Computed values

Ca₂PtZn₂P₃ (P6₃/mmc)
functional: r2SCAN meta-GGA
current spin polarization (I_maj − I_min)/(I_maj + I_min): 0.00 %
smallest principal plasma frequency: 0.27 eV
largest principal plasma frequency: 4.06 eV
ρ0λ: 35.4 10⁻¹⁶ Ω m²
ρλ along the best axis: 23.7 10⁻¹⁶ Ω m²
rms electron velocity at the Fermi level: 6.91 10⁵ m/s